Simulation summary

At the HSE06//r2SCAN+rVV10 level, the reaction OH(surface) + HBr(g) → Br(surface) + H2O(g) on amorphous HfO$_{2}$ with 6.7 × 10¹⁴ OH cm⁻² originally, after conversion of 3.3 × 10¹⁴ cm⁻² of them to Br (1.20 nm² cell) (remark: not checked against measurements; a rebuilt layer, which a real surface needn't reach; one patch of a glass that a learned potential made) shows an average reaction energy from zero to this coverage of -0.43 eV and a mean differential reaction energy over the coverage step from 1.7 per nm² to this coverage of -0.27 eV.
According to r2SCAN+rVV10, Sn-substituted Pca2₁ HfO$_{2}$, 25% of cation sites (stress-free, one quasi-random Hf24Sn8O64 cell) has a mean Born dynamical charge of Sn of 4.51 e, a mean Born dynamical charge of Hf of 5.16 e and a mean Born dynamical charge of O of -2.50 e.
According to RPBE ΔSCF on r2SCAN+rVV10 geometries, a Hf atom (bonded to 4 N) of gaseous tetrakis(ethylmethylamido)hafnium (Hf(NEtMe)4) (isolated molecule) (remark: its lab check passed, but lacked some of these elements; its calibration, in a metal, may not carry over; less sure for a transition metal in a compound) has a Hf 4f7/2 XPS binding energy on the vacuum scale with single-line experimental calibration of 19.94 eV.
According to r2SCAN+rVV10, AlN (wurtzite), Mg content 33.3% and V content 16.7% of cation sites (stress-free, one quasi-random Al24Mg16V8N48 cell) has an effective coordination number around Al of 3.8, an average first-shell bond length of Al of 1.891 angstrom, an effective coordination number around V of 3.8, an average first-shell bond length of V of 1.819 angstrom, an effective coordination number around Mg of 3.8 and an average first-shell bond length of Mg of 2.035 angstrom.
According to r2SCAN+rVV10, initially bare Si(100), with buckled dimers (p(2×2)), after adsorbing 3.4 Cl per nm² (1.18 nm² cell) (remark: this method missed its lab check on level shifts) has a change in the vacuum level from the unmodified surface, with potentials aligned deep in the slab of 0.44 eV.
At the PW6B95-D3(BJ)//ωB97X-D3(BJ) level, the PtCl2(CO)2···CH3CH(CH3)OH reactant complex on the gas-phase protonolysis pathway to Pt(CH3CH(CH3)O)Cl(CO)2 + HCl (spin singlet) (remark: not checked against measurements) shows an enthalpy at 298 K with respect to the infinitely separated reactants of -27.4 kJ/mol.
At the r2SCAN level, an O atom (bonded to 2 In and 1 Ga; 3.31 Å from the defect) at interstitial H (charge +1; as a hydroxyl; nearest metals Zn at 2.6 Å, Zn at 2.6 Å and In at 3.1 Å) in low-density a-InGaZnO$_{4}$ (ρ = 4.75 g/cm³) (remark: such values missed their lab check; a learned potential made the glass) shows a NQCC C_Q for ¹⁷O of 4.28 MHz and a quadrupole asymmetry parameter η of 0.61.
At the HSE06+rVV10 on r2SCAN+rVV10 geometries level, free-standing pristine h-BN monolayer with one Fe adatom (remark: not checked against measurements; assumes that the spin changes freely) shows a penetration barrier through the sheet from the landing site of 6.05 eV.
At the PBEsol on rescaled r2SCAN geometries level, one O atom captured by the Al monovacancy in RhAl (#221) (O next to 4 Al and 1 Rh, one Rh atom moved from its own site to a site of Al, including the vacancy's formation, O taken from H2O with release of H2, removed Al referred to the pure element) (remark: not checked against measurements) shows a solution energy without ZPE correction of 4.57 eV and a ZPE-corrected solution energy (ZPE from r2SCAN) of 4.34 eV.
According to r2SCAN-D4//ωB97X-D3(BJ), the gas-phase dissociative electron attachment e⁻ + IrOCl2 → IrOCl + Cl⁻ (remark: not checked against measurements) has a minimum energy thermochemically required for the reaction at 0 K of -0.28 eV.
According to a collision-limit estimate on PBE0-D3(BJ) with Lindemann falloff, the gas-phase reaction ZrCp2Cl2 → ZrCp2Cl + Cl (remark: not checked against measurements) has a lg(k$_{upper}$ / s⁻¹) at 300 °C, 100 Pa of N$_{2}$ of -21.0.
According to r2SCAN+rVV10, initially bare Ge(100), with buckled dimers (p(2×2)), after adsorbing 6.3 HF per nm² (1.28 nm² cell) (remark: a rebuilt layer, which a real surface needn't reach) has a q_H from Bader charge analysis, averaged over added H with 1 Ge in the first coordination shell of -0.27 e and an average H-Ge distance for added H with 1 bonded Ge neighbors of 1.530 angstrom.
At the rev-vdW-DF2//r2SCAN+rVV10 level, the etch step (*O)2SiF2 + HCOOH(g) → (*O)SiF2(OCHO) + *OH (HCOOH breaking the Si-O back bond) on hydroxylated (0001) surface of α-quartz SiO$_{2}$ with 9.7 geminal silanol groups nm⁻² (1.44 nm² cell) (remark: r2SCAN+rVV10 missed its lab check on barriers) shows a forward activation barrier starting from the adsorbed reactant of 1.89 eV, a transition-state energy vs. reactants at infinite separation of 1.18 eV and an E$_{b}$,rev of 0.45 eV.
At the HSE06 on r2SCAN geometries level, an O atom (of a hydroxyl; neighbours Zn at 1.97 Å (which has 4 O), In at 2.14 Å (5 O); H at 0.970 Å; 0.97 Å from the defect) at interstitial H (charge +1; as a hydroxyl; nearest metals Zn at 2.5 Å, Zn at 2.5 Å, In at 2.7 Å, Ga at 2.9 Å and Zn at 3.0 Å) in amorphous In-Ga-Zn oxide (In:Ga:Zn = 1:3:6) (remark: such values missed their lab check; a learned potential made the glass; the structure isn't a minimum in HSE06; the sign means little, as η is near 1) shows a NQCC C_Q for ¹⁷O of 7.55 MHz and a quadrupole asymmetry parameter η of 0.86.
According to r2SCAN+rVV10, a tetragonal BaTiO$_{3}$(001) thin film (space group P4mm) with aluminum (001) top and bottom electrodes shorted together (17 cation planes thick, ending in BaO, fcc Al strained to fit the film, abrupt single-domain model) (remark: not checked against measurements; an electrode reconstructed) has an ε$_{zz}$ at the film center (relative to bulk at the same in-plane lattice) of -0.9 %.
At the a collision-limit estimate on r2SCAN-D4//PBE0-D3(BJ) level, the gas-phase reaction Cu(nacnac)(SMe2) → Cu(nacnac) + Me2S (nacnac: N,N'-dimethyl-2,4-pentanediiminato) (remark: not checked against measurements) shows a log10 of an upper bound on the high-pressure rate constant in s⁻¹ at 200 °C of 5.6, a log10 of an upper bound on the high-pressure rate constant in s⁻¹ at 300 °C of 7.8 and a log10 of an upper bound on the high-pressure rate constant in s⁻¹ at 400 °C of 9.3.